amorphous Si3N4 with 4.3 NH2 and 4.3 NH per nm², band of the symmetric N-H stretch of weakly hydrogen-bonded NH2 bonded to Si (mixed with the symmetric N-H stretch of weakly hydrogen-bonded NH2 bonded to Hf and Si; one mode per cell) at the reacting site after the step N-H* + HfCl4 → N-HfCl3* + HCl, 1.2 nm² cell by DFT (PBEsol) (remark: one small patch, and a learned potential made the glass; the product may have lower forms) -> mean internuclear distance r of the bonds taking part in the stretch 1.028 Å
Q³ α-cristobalite SiO2(101) surface (4.9 SiOH nm⁻²), band of the O-H stretch of OH bonded to Hf and Zr (one mode per cell) at the reacting site after the step Zr-O-H* + HfCl4 → Zr-O-HfCl3* + HCl (earlier: ZrCl4 binds at O-H and loses Cl as HCl, then H2O replaces the grafted group's Cl with OH, releasing HCl (three times)), in-plane cell area of 1.6 nm² by DFT (PBEsol) (remark: the product may have lower forms) -> mean internuclear distance r of the bonds taking part in the stretch 0.974 Å